Calculated properties

compound & space group & system & method & remark & result \\
\hline
TiNbTaHfO₈ & Cmm2 & - & r2SCAN & - & DOS within ~0.4 eV of E_F 0.334 states/eV per atom; spin polarization near the Fermi level 80.92 %; maximum local spin moment 0.801 μ_B \\
zirconium disilicide & Cmcm & point defect Zn_Si (next to 4 Si and 4 Zr), under +1.2% of biaxial strain in the (001) plane, 1 in 20 & LDA & - & DOS within ~0.4 eV of E_F 0.229 states/eV per atom \\
InAl3N3P & Cm & neutral N interstitial, 24-atom cell & PBEsol & doubtful & DOS within ~0.4 eV of E_F 0.061 states/eV per atom \\
V₄TiHfH₈ & I-4 & - & PBE & - & DOS within ~0.4 eV of E_F 0.518 states/eV per atom; ΔH_mix relative to HfV₂H₄ (I41/a) and TiV₂H₄ (I41/a) 1.088 meV/atom \\